Calculated properties

beta-Ga2O3 [C2/m, no. 12], aluminum–iron defect pair (Al_Ga–Fe_Ga), charge 0, spin 5/2, on the Ga site with 6 O at a mean 2.00 Å and the Ga site with 6 O at a mean 2.00 Å, about C1 symmetry, nucleus: Ga with 4 O at 1.83 to 1.86 Å, 3.3 Å from the atom with the most spin
functional: HSE06
remark: the isotropic part lacks core polarization
⁶⁹Ga A-tensor eigenvalue of least magnitude: 3.93 MHz
gallium-69 hyperfine parameter along the principal axis of second-strongest coupling: 4.54 MHz
⁶⁹Ga A-tensor eigenvalue of largest magnitude: 6.46 MHz